Calculated properties

TaNbMo<sub>2</sub>S<sub>8</sub> in No. 25 by HSE06+D3(BJ) → average DOS within approximately ±0.4 eV of the Fermi level 0.292 states/eV per atom
La<sub>5</sub>Si<sub>2</sub>Te in No. 69, neutral vacancy on the La sublattice (3-fold site), 32-atom cell by HISS+SOC → average DOS within approximately ±0.4 eV of the Fermi level 0.808 states/eV per atom
Hf6MnAs2 in P-62m by GGA-PBEsol → average DOS within approximately ±0.4 eV of the Fermi level 0.804 states/eV per atom, spin polarization near the Fermi level -0.69 %, maximum site-projected spin moment 0.703 μB
delta′-dititanium nitride, Ti-site vanadium, 5% V by r2SCAN meta-GGA → average DOS within approximately ±0.4 eV of the Fermi level 0.478 states/eV per atom
La2Ni3IrSn4 in P-4m2, neutral La vacancy, 30-atom cell by GGA-PBEsol → average DOS within approximately ±0.4 eV of the Fermi level 0.665 states/eV per atom
La<sub>4</sub>SnSb<sub>2</sub> in No. 122 by BEEF-vdW → average DOS within approximately ±0.4 eV of the Fermi level 0.953 states/eV per atom
Ti<sub>2</sub>NbMoSe<sub>8</sub> in No. 1, Se-site Sb (site 1 of 4), 1 in 32 by HSE06+D3(BJ) → average DOS within approximately ±0.4 eV of the Fermi level 0.364 states/eV per atom
MgScHfFe in P4mm, neutral Hf interstitial, 32-atom cell by r2SCAN meta-GGA (remark: doubtful: a label or description may not fit the structure that was computed) → average DOS within approximately ±0.4 eV of the Fermi level 0.704 states/eV per atom
TaNbCu₂Al₂ in Amm2, Nb_Al⁰ defect (next to 2 Al, 4 Cu, 3 Nb and 3 Ta), periodic cell with 36 atoms by r²SCAN+SOC (remark: doubtful: the average over energy may be far from the value at the Fermi level itself, and can even change the other way) → average DOS within approximately ±0.4 eV of the Fermi level 0.617 states/eV per atom
Hf<sub>2</sub>TiCrN<sub>4</sub> in No. 119, Cr-site Fe, 1 in 4 by GGA-PBEsol → average DOS within approximately ±0.4 eV of the Fermi level 0.430 states/eV per atom, spin polarization near the Fermi level 5.33 %, maximum site-projected spin moment 2.847 μB
anti-CdI2-type ditantalum carbide, Ta-site Sn, 1 in 18 by HSE06 hybrid DFT → average DOS within approximately ±0.4 eV of the Fermi level 0.198 states/eV per atom
PtAu<sub>2</sub> in No. 139, neutral Au self-interstitial, 27-atom cell by HSE06 hybrid DFT (remark: doubtful) → average DOS within approximately ±0.4 eV of the Fermi level 0.395 states/eV per atom
NbWCr<sub>2</sub> in No. 123, neutral vacancy on the W sublattice, 32-atom cell by GGA-PBEsol → average DOS within approximately ±0.4 eV of the Fermi level 0.911 states/eV per atom
PdNi<sub>3</sub>Ga<sub>3</sub>Al in No. 146, neutral C in an interstitial position, 32-atom cell by r²SCAN+rVV10 → average DOS within approximately ±0.4 eV of the Fermi level 0.240 states/eV per atom
La<sub>2</sub>AgAu<sub>3</sub>Sn<sub>4</sub> in No. 115, neutral Ag-on-Sn antisite defect (site 2 of 3), 30-atom cell by r²SCAN+SOC → average DOS within approximately ±0.4 eV of the Fermi level 0.357 states/eV per atom
Sc<sub>3</sub>Zn<sub>4</sub>Si<sub>2</sub> in No. 157, Si-site Ga, 1 in 6 by r²SCAN+SOC → average DOS within approximately ±0.4 eV of the Fermi level 0.303 states/eV per atom
Ba<sub>4</sub>ScNb<sub>3</sub>O<sub>12</sub> in No. 229, neutral vacancy on the Nb sublattice, 40-atom cell by HSE06 hybrid DFT → average DOS within approximately ±0.4 eV of the Fermi level 0.101 states/eV per atom
CaIn<sub>6</sub>Sn in No. 123 by r²SCAN-L (remark: doubtful) → average DOS within approximately ±0.4 eV of the Fermi level 0.440 states/eV per atom
BiSb<sub>2</sub>Te<sub>4</sub> in No. 166, neutral Sb-on-Te antisite defect (3-fold site), 28-atom cell by MS1 (remark: doubtful) → average DOS within approximately ±0.4 eV of the Fermi level 0.392 states/eV per atom
Zr<sub>3</sub>Co<sub>2</sub>Cu<sub>3</sub> in No. 157, neutral Cu-on-Zr antisite defect, 24-atom cell by HISS → average DOS within approximately ±0.4 eV of the Fermi level 0.528 states/eV per atom
Mg<sub>3</sub>Pd<sub>12</sub>Al in No. 123, neutral vacancy on the Pd sublattice (site 2 of 5), 32-atom cell by r²SCAN+SOC → average DOS within approximately ±0.4 eV of the Fermi level 0.749 states/eV per atom
chromium gallium carbide MAX phase, Cr-site Sc, 1 in 16 by r2SCAN meta-GGA (remark: doubtful) → average DOS within approximately ±0.4 eV of the Fermi level 0.517 states/eV per atom, spin polarization near the Fermi level 40.40 %, total spin moment m<sub>s</sub> of the cell 17.03 μB, maximum site-projected spin moment 2.305 μB
beta-niobium hemicarbide in No. 162 by r²SCAN+SOC → average DOS within approximately ±0.4 eV of the Fermi level 0.450 states/eV per atom
Al<sub>3</sub>Sb<sub>2</sub>As in No. 63 by GGA-PBEsol → average DOS within approximately ±0.4 eV of the Fermi level 0.334 states/eV per atom, arithmetic mean of the Voigt and Reuss shear moduli 22.33 GPa, VRH Young's modulus 60.62 GPa, Γ-point frequency of the computational cell's topmost phonon branch 327.7 1/cm, alloy formation enthalpy from the P63/mmc parent compounds AlAs and AlSb 9.613 meV per atom, Poisson's ratio (Hill) 0.358